Computed values

## ZnSiO₃ (No. 44), neutral Zn-on-Si antisite (site 2 of 2), 30-atom cell, from the pure elements
SevenNet-0+D3(BJ) (machine-learned potential) results
ΔE_f: 7.42 eV

## Al₃InP₂Sb₂ (No. 1), neutral In-on-Al antisite (site 1 of 3), 32-atom cell, from the pure elements
r2SCAN+D3(BJ) results
remark: doubtful: it includes the strain energy of another functional's geometry
ΔE_f: 0.32 eV

## Al3GaO6 (R-3), neutral Ga vacancy, 40-atom cell, from the pure elements
r2SCAN+rVV10 results
remark: doubtful: it includes the strain energy of another functional's geometry
ΔE_f: 9.88 eV

## wurtzite SiGe (P63mc), neutral Si-on-Ge antisite, 48-atom cell, Ge-rich
GGA-PBE results
ΔE_f: -0.15 eV

## Ga₂Al₂PSb₃ (No. 160), neutral P-on-Ga antisite (next to 3 P and 1 Sb), 32-atom cell, from the pure elements
GGA-PBEsol results
ΔE_f: 1.80 eV

## LaYAl₂O₆ (No. 155), neutral Al-on-La antisite, 40-atom cell, from the pure elements
SevenNet-0 (machine-learned potential) results
ΔE_f: 4.64 eV

## hexagonal diamond Si (P63/mmc), neutral H interstitial, 36-atom cell, from the pure elements
GGA-PBEsol results
remark: doubtful: it includes the strain energy of another functional's geometry
ΔE_f: 1.35 eV

## monoclinic KO₃Cl (No. 11), neutral Cl monovacancy, 40-atom cell, from the pure elements
PBEsol+D3 results
remark: doubtful: it includes the strain energy of another functional's geometry
ΔE_f: 1.37 eV

## MgPb₂S₂Se (No. 12), neutral Pb monovacancy, 30-atom cell, from the pure elements
revTPSS results
remark: doubtful: it includes the strain energy of another functional's geometry
ΔE_f: 2.20 eV

## Ti3CN2 (P-3m1), neutral C-on-N antisite, 24-atom cell, from the pure elements
AM05 results
remark: doubtful: it includes the strain energy of another functional's geometry
ΔE_f: 1.65 eV

## ZnN₄H₈Br₂ (No. 12), neutral N-on-Br antisite, 30-atom cell, from the pure elements
r²SCAN results
ΔE_f: 5.82 eV

## TaNbC (No. 10), neutral C interstitial, 24-atom cell, from the pure elements
PET-OMat-S (machine-learned potential) results
ΔE_f: -0.42 eV

## LuBa2Cu3O6 (P4/mmm), neutral Lu interstitial, 48-atom cell, from the pure elements
GGA-PBEsol results
ΔE_f: -0.67 eV

## Hf₈C₃N₅ (No. 2), neutral Hf monovacancy (site 2 of 4), 32-atom cell, from the pure elements
GGA-PBEsol results
ΔE_f: 5.37 eV

## ordered Ga₀.₆₂₅Al₀.₃₇₅As (No. 156), neutral As-on-Ga antisite (site 2 of 5), 48-atom cell, from the pure elements
GGA-PBE results
ΔE_f: 1.84 eV

## AlPb₂TaO₆ (No. 25), neutral O monovacancy (site 2 of 5), 40-atom cell, from the pure elements
GGA-PBEsol results
ΔE_f: 5.02 eV

## ordered Ba₀.₅Ca₀.₅Al₂ (No. 47), neutral Al-on-Ca antisite, 24-atom cell, from the pure elements
GGA-PBEsol results
remark: doubtful: it includes the strain energy of another functional's geometry
ΔE_f: 1.90 eV

## BAl₃P₂As₂ (No. 156), neutral Al-on-As antisite (next to 1 Al and 3 B), 32-atom cell, from the pure elements
PBEsol+D3(BJ) results
ΔE_f: 1.99 eV

## spinel CdIn₂O₄, neutral O monovacancy, 28-atom cell, from the pure elements
AM05 results
remark: doubtful: it includes the strain energy of another functional's geometry
ΔE_f: 3.67 eV

## InGaAlSb₃ (No. 1), neutral Ga-on-In antisite (site 2 of 2), 24-atom cell, from the pure elements
GGA-PBE results
remark: doubtful: it includes the strain energy of another functional's geometry
ΔE_f: -0.26 eV

## wurtzite SiC, neutral Si monovacancy, 36-atom cell, C-rich
SCAN results
remark: doubtful: it includes the strain energy of another functional's geometry
ΔE_f: 7.04 eV

## HfSSe (No. 187), neutral S interstitial, 24-atom cell, from the pure elements
PBE+D3(BJ) results
ΔE_f: 0.03 eV

## alpha-quartz SiO2 (P3221), neutral O interstitial, 27-atom cell, O-rich
RPBE results
remark: doubtful: it includes the strain energy of another functional's geometry
ΔE_f: 2.54 eV

## GeSe2 (I-42d), neutral Ge vacancy, 24-atom cell, Ge-rich
MACE-MPA-0 (machine-learned potential) results
ΔE_f: 2.21 eV